{"formula": "tetragonal PbTiO3", "sg": "P4mm", "case": "temperature: 300", "expt.": "thermal conductivity 2 W/(m K) (single crystal)", "xc": "HSE06", "lattice thermal conductivity along c at 300 K by the Boltzmann equation in HSE06 [W/(m K)]": 3.37}
{"formula": "SnGe2N2", "sg": "No. 36", "case": "temperature: 300", "xc": "HSE06", "lattice thermal conductivity along c at 300 K by the Boltzmann equation in HSE06 [W/(m K)]": 30.50, "rise in the lattice thermal conductivity in HSE06 at 300 K with one isotope of each element [%]": 6.3}
{"formula": "MgGeTeO6", "sg": "No. 102", "case": "temperature: 300", "xc": "HSE06", "lattice thermal conductivity along c at 300 K by the Boltzmann equation in HSE06 [W/(m K)]": 27.07}
{"formula": "Al2Ti2GeO9", "sg": "No. 15", "case": "temperature: 300", "xc": "HSE06", "lattice thermal conductivity along c at 300 K by the Boltzmann equation in HSE06 [W/(m K)]": 6.71}
{"formula": "potassium tetratitanate (K2Ti4O9)", "sg": "No. 12", "case": "temperature: 300", "xc": "HSE06", "lattice thermal conductivity along c at 300 K by the Boltzmann equation in HSE06 [W/(m K)]": 2.04}
{"formula": "ordered Sn0.625Ge0.125Si0.25", "sg": "No. 82", "case": "temperature: 300", "xc": "HSE06", "lattice thermal conductivity along c at 300 K by the Boltzmann equation in HSE06 [W/(m K)]": 25.00}
{"formula": "HgW6O18", "sg": "No. 168", "case": "temperature: 300", "xc": "HSE06", "lattice thermal conductivity along c at 300 K by the Boltzmann equation in HSE06 [W/(m K)]": 8.83}
{"formula": "Ir2S3", "sg": "Pbcn", "case": "temperature: 300", "xc": "HSE06", "lattice thermal conductivity along c at 300 K by the Boltzmann equation in HSE06 [W/(m K)]": 43.23}
{"formula": "c-boron nitride", "case": "temperature: 300", "expt.": "thermal conductivity 740 W/(m K) (cubic, 296 K)", "xc": "HSE06", "lattice thermal conductivity along c at 300 K by the Boltzmann equation in HSE06 [W/(m K)]": 971.39}
{"formula": "gallium antimonate (GaSbO4)", "sg": "No. 65", "case": "temperature: 300", "xc": "HSE06", "lattice thermal conductivity along c at 300 K by the Boltzmann equation in HSE06 [W/(m K)]": 44.73}
{"formula": "CuAlSi2As4", "sg": "I-42m", "case": "temperature: 300", "xc": "HSE06", "lattice thermal conductivity along c at 300 K by the Boltzmann equation in HSE06 [W/(m K)]": 24.25}
{"formula": "calcium titanium oxide (CaTiO3)", "sg": "No. 148", "case": "temperature: 300", "expt.": "CaTiO3 (Pnma): thermal conductivity 0.0439 W/(cm K), or 4.39 W/(m K) (335.2 K)", "xc": "HSE06", "lattice thermal conductivity along c at 300 K by the Boltzmann equation in HSE06 [W/(m K)]": 7.04, "rise in the lattice thermal conductivity in HSE06 at 300 K with one isotope of each element [%]": 0.4}
{"formula": "K3InSb2", "sg": "No. 72", "case": "temperature: 300", "xc": "HSE06", "lattice thermal conductivity along c at 300 K by the Boltzmann equation in HSE06 [W/(m K)]": 0.54}
{"formula": "calcite-type GaBO3", "sg": "R-3c", "case": "temperature: 300", "xc": "HSE06", "lattice thermal conductivity along c at 300 K by the Boltzmann equation in HSE06 [W/(m K)]": 15.87}
{"formula": "zircon-type lutetium orthovanadate", "sg": "No. 141", "case": "temperature: 300", "expt.": "thermal conductivity 8 W/(m K) (single crystal, along c, undoped, approximate literature average)", "xc": "HSE06", "lattice thermal conductivity along c at 300 K by the Boltzmann equation in HSE06 [W/(m K)]": 7.26}
{"formula": "Ca2LaTaO6", "sg": "No. 4", "case": "temperature: 300", "xc": "HSE06", "lattice thermal conductivity along c at 300 K by the Boltzmann equation in HSE06 [W/(m K)]": 1.82}